Calculated properties

orthorhombic perovskite barium hafnium sulfide by r2SCAN with spin–orbit coupling => spin splitting ΔE_VB 0.00 meV, valence-band linear Rashba/Dresselhaus spin-splitting coefficient 0.00 eV Å, conduction band spin-splitting energy 0.00 meV, conduction-band spin-splitting constant α 0.00 eV Å
TlLaP2Se6 (P21/c) by r2SCAN with spin–orbit coupling => spin splitting ΔE_VB 0.00 meV, valence-band linear Rashba/Dresselhaus spin-splitting coefficient 0.00 eV Å, conduction band spin-splitting energy 0.00 meV, conduction-band spin-splitting constant α 0.00 eV Å
tetragonal Cu4GeP8 (I41/a) by r2SCAN with spin–orbit coupling => spin splitting ΔE_VB 0.00 meV, valence-band linear Rashba/Dresselhaus spin-splitting coefficient 0.00 eV Å, conduction band spin-splitting energy 0.00 meV, conduction-band spin-splitting constant α 0.00 eV Å
trigonal NaYMgCl6 (P-31c) by r2SCAN with spin–orbit coupling => spin splitting ΔE_VB 0.00 meV, valence-band linear Rashba/Dresselhaus spin-splitting coefficient 0.00 eV Å, conduction band spin-splitting energy 0.00 meV, conduction-band spin-splitting constant α 0.00 eV Å
tetragonal CsMg4Sb2As (P4/mmm) by r2SCAN with spin–orbit coupling => spin splitting ΔE_VB 0.00 meV, valence-band linear Rashba/Dresselhaus spin-splitting coefficient 0.00 eV Å, conduction band spin-splitting energy 0.00 meV, conduction-band spin-splitting constant α 0.00 eV Å
orthorhombic Y2Te2S (Ibam) by r2SCAN with spin–orbit coupling => spin splitting ΔE_VB 0.00 meV, valence-band linear Rashba/Dresselhaus spin-splitting coefficient 0.00 eV Å, conduction band spin-splitting energy 0.00 meV, conduction-band spin-splitting constant α 0.00 eV Å
trigonal RaB12H12 (P31c) by r2SCAN with spin–orbit coupling => spin splitting ΔE_VB 0.00 meV, conduction band spin-splitting energy 0.00 meV
monoclinic AsP3 (Cm) by r2SCAN with spin–orbit coupling => spin splitting ΔE_VB 4 meV, valence-band linear Rashba/Dresselhaus spin-splitting coefficient 0.48 eV Å, conduction band spin-splitting energy 0.00 meV, conduction-band spin-splitting constant α 0.44 eV Å
rhombohedral CsTlAg2Br6 (R3) by r2SCAN with spin–orbit coupling => spin splitting ΔE_VB 61 meV, conduction band spin-splitting energy 0.00 meV, conduction-band spin-splitting constant α 0.12 eV Å
triclinic HgB4O6F2 (P-1) by r2SCAN with spin–orbit coupling => spin splitting ΔE_VB 0.00 meV, valence-band linear Rashba/Dresselhaus spin-splitting coefficient 0.00 eV Å, conduction band spin-splitting energy 0.00 meV, conduction-band spin-splitting constant α 0.00 eV Å
monoclinic LaBiO4 (C2/c) by r2SCAN with spin–orbit coupling => spin splitting ΔE_VB 0.00 meV, valence-band linear Rashba/Dresselhaus spin-splitting coefficient 0.00 eV Å, conduction band spin-splitting energy 0.00 meV, conduction-band spin-splitting constant α 0.00 eV Å
Li9Mg3(PO4)4F3 (P63) by r2SCAN with spin–orbit coupling => spin splitting ΔE_VB 0.00 meV, conduction band spin-splitting energy 0.00 meV
RbNaSeO3 (P-3m1) by r2SCAN with spin–orbit coupling => spin splitting ΔE_VB 0.00 meV, valence-band linear Rashba/Dresselhaus spin-splitting coefficient 0.00 eV Å, conduction band spin-splitting energy 0.00 meV, conduction-band spin-splitting constant α 0.00 eV Å
trigonal RbUTaS6 (P312) by r2SCAN with spin–orbit coupling => spin splitting ΔE_VB 130 meV, conduction band spin-splitting energy 15 meV, conduction-band spin-splitting constant α 0.06 eV Å
monoclinic C6H16Cl2GeN8 (C2/c) by r2SCAN with spin–orbit coupling => spin splitting ΔE_VB 0.00 meV, valence-band linear Rashba/Dresselhaus spin-splitting coefficient 0.00 eV Å, conduction band spin-splitting energy 0.00 meV, conduction-band spin-splitting constant α 0.00 eV Å
AgZrCl5 (C2/c) by r2SCAN with spin–orbit coupling => spin splitting ΔE_VB 0.00 meV, valence-band linear Rashba/Dresselhaus spin-splitting coefficient 0.00 eV Å, conduction band spin-splitting energy 0.00 meV, conduction-band spin-splitting constant α 0.00 eV Å